Calculated properties

orthorhombic Ba2InBi (110) (Amm2), 3.6 Å thick film
functional: revPBE
remark: doubtful: it includes the strain energy of another functional's geometry
E_surf: 0.32 J m⁻²